Calculated properties

RPBE predicts that boron diffusing along a symmetric Σ3 (111)[1-10] tilt grain boundary in BCC tungsten (remark: the same calculation in r2SCAN missed its lab check) has a segregation energy relative to the most stable site in bulk W (negative = favourable) of -3.23 eV.